DFT results

clean aluminum (111) surface, ordered monolayer of the thiol C11H24S (R-SH → RS* + ½ H2, R = undecyl), 4.15 molecules per nm², 2 per cell by BEEF-vdW on rev-vdW-DF2 geometries (remark: this kind of calculation missed its lab check; such changes were mostly too negative; a thicker slab binds a little more weakly) -> work-function modification Δϕ due to the coating -0.75 eV
bare (001)-oriented monoclinic HfO2 surface, ordered monolayer of the carboxylic acid C12H22O2 (R-COOH → RCOO* + H*, R = undec-10-enyl, H* on a surface anion), 3.79 molecules per nm², 1 per cell by BEEF-vdW on rev-vdW-DF2 geometries (remark: this kind of calculation missed its lab check; such changes were mostly too negative; the surface may rebuild to a lower form; includes a rearrangement of the surface) -> ΔWF upon coating (vacuum-level offset, band bending not included) -1.54 eV
amorphous indium gallium zinc oxide with an atomic ratio of In:Ga:Zn = 2:1:3, Ga atom (bonded to 4 O at 1.82 to 1.90 Å) (the lower in coupling of 2 such), defect-free, quenched sample 7 by r2SCAN with semicore states (remark: such values missed their lab check; a learned potential made the glass) -> ⁷¹Ga quadrupolar coupling constant C_Q -16.1 MHz
clean β-Si3N4(0001) surface, F atom (bonded to Si of the surface; F-surface Si 1.58 Å) of reacted SF6 (split into F2S (on N) and 4 × F (on Si)), coverage 0.67 per nm² by r2SCAN ΔSCF on r2SCAN+rVV10 geometries (remark: its lab check passed, but had no case like this; the surface is metastable, as it has a lower form; other products may be lower) -> F 1s core-level binding energy (CLBE, from the surface's pre-adsorption vacuum level, aligned to one measured peak) 691.26 eV
cluster of 2 tin atoms on a (0001)-oriented 4H-SiC substrate passivated with one H per uppermost Si atom, lowest form found, unreacted with the surface by HSE06+D3(BJ)//r2SCAN+rVV10 (remark: the same calculation in r2SCAN+rVV10 missed its lab check) -> cluster binding energy per atom vs. separated adatoms on the surface (positive = bound) 0.90 eV, reaction energy for cluster(N) → cluster(N−1) + isolated adatom, all adsorbed 1.79 eV, Eb/n relative to isolated gas-phase atoms (positive = bound) 1.55 eV
solid Fe(C17H29)(P5) (C17H29 has SMILES CC(C)(C)c1cc(C(C)(C)C)[c-](C(C)(C)C)c1), molecular crystal, space group P21/c, 4 formula units per primitive cell by rev-vdW-DF2 (remark: this method missed its lab check on differences between like compounds; this functional's sublimation energies depend on the pseudopotentials) -> static-lattice sublimation energy 137.1 kJ mol⁻¹, sublimation enthalpy at 298 K, estimated as the static lattice energy magnitude minus 2RT 132.1 kJ mol⁻¹, crystal dissociation energy into unrelaxed monomers 140.6 kJ mol⁻¹, ΔE_relax (isolated molecule, crystal geometry → optimized geometry) -3.6 kJ mol⁻¹
metathesis reaction ZrH2Cl2 + SiH4 → ZrH3Cl + SiH3Cl in the gas phase by ωB97M-V//ωB97X-D3(BJ) (remark: not checked against measurements; the saddle lies below the separated products) -> enthalpy of the singlet transition state relative to the separated reactants at 298 K 100.3 kJ mol⁻¹
the 180° domain wall on (010) in polar orthorhombic (Pca21) ZrO2, with the tetragonal pattern kept and the polar layers in register, strained across the polar axis by 0% along a and -3% along b by HSE06 on r2SCAN+rVV10 geometries (remark: not checked against measurements) -> wall-migration barrier for the entire wall advancing one step, each O staying in its own cation tetrahedron 17.5 mJ/m²
extra Rh atom in OSG (SiCOH) with a CH3:Si ratio of 1:3, charge 0, mean over cells by r2SCAN (remark: the glass is a bond-switching model) -> q_Bader(Rh) at the starting point of migration -0.25 e, total magnetization at the starting point of the migration path 1 Bohr magnetons, nearest-neighbor distance of Rh in the initial state of migration 2.00 Å, glass strain energy at the initial minimum of the migration path 4.04 eV
SnF4 (001), reaction Sn* + 4 F* + SiBr4(g) → Sn vacancy + SnF3Br(g) + SiFBr3(g) at a top Sn atom (originally bonded to 6 F), 1.65 nm² cell by RPBE//r2SCAN+rVV10 (remark: r2SCAN+rVV10 missed its lab check on which materials etch) -> overall reaction energy, normalised to the number of atoms removed 0.42 eV
α-cristobalite SiO2(101) with 4.9 NH2 per nm², etch step (*O)3Si(NH2) + HF(g) + HF(g) → (*O)2SiF(NH2) + *OH + HF(g) (HF breaking the Si-O back bond, with a second HF as the proton's relay), 1.63 nm² cell by RPBE//r2SCAN+rVV10 (remark: r2SCAN+rVV10 missed its lab check on barriers; a higher saddle may lie on the way; the surface is metastable, as it has a lower form) -> activation energy Ea with respect to the adsorbed reactant state 1.76 eV, transition state energy ETS referenced to the free reactants 0.89 eV, transition-state energy relative to the adsorbed products 0.17 eV
bixbyite Y2O3, Ca(Y) center, charge 0, spin 1/2, on the Y site with 6 O at a mean 2.28 Å, about C1 symmetry, nucleus: Ca with 6 O at 2.29 to 2.52 Å, part of the defect, 2.52 Å from the atom with the most spin by r2SCAN on HSE06 geometries (remark: a lower, rearranged state exists; the isotropic part lacks core polarization) -> isotropic hyperfine coupling constant a_iso of ⁴³Ca 1.50 MHz, anisotropic ⁴³Ca hyperfine constant b (A∥ = a + 2b) -0.57 MHz
Ge-I, Ti(i) center, at the measured lattice, charge +1, spin 3/2, about Td symmetry, nucleus: Ge with 4 Ge at 2.43 to 2.45 Å, 5.0 Å from the atom with the most spin, mean of 4 alike by r2SCAN on HSE06 geometries -> integrated spin magnetization in the atom's Voronoi volume 0.006 electrons
Nb single atom on free-standing 1L h-BN with a 5-7-7-5 Stone-Wales defect, where it lands from above by r2SCAN+rVV10 (remark: the atom heals the defect) -> electrons lost by Nb according to Bader charge analysis 0.69 e, Hirshfeld moment on Nb 2.66 Bohr magnetons, spin moment of the whole cell (N↑ − N↓) 3 Bohr magnetons, minimum Nb–N distance 2.22 Å, minimum Nb–B distance 2.27 Å
Ga at an Ta site in a-Ta39Al14N47, mean over sites by RPBE on r2SCAN geometries (remark: not checked against measurements; a learned potential made the glass; some hops don't start from their lowest state; sites were chosen for an easy hop of the host's atom) -> vacancy binding energy, Eb, with a neighbouring Ta vacancy (positive if attractive) -0.11 eV, activation barrier for a jump into an adjacent vacant Ta site 0.14 eV, Ea(vacancy hop) − Ea(Ta self-hop), from barrier difference minus vacancy binding -1.39 eV
SiO2 on Si(110), O atom (bonded to 2 Si at 1.62 to 1.66 Å with an angle of 136°; 3.8 Å from the defect's centre; 0.2 Å into the amorphous SiO2 from the interface) at interstitial H (charge -1; 1.3 Å into the amorphous SiO2 from the interface) in a stack by PBEsol ΔSCF on HSE06 geometries (remark: atoms' shifts narrowly missed their lab check; one small model of the interface) -> change in the same atom's O 1s binding energy on introducing the defect -0.19 eV, O 1s core-level shift in the initial-state approximation, with respect to the same atom in the absence of the defect -0.17 eV, final-state term of ΔEB(O 1s) relative to the same atom in the defect-free model -0.02 eV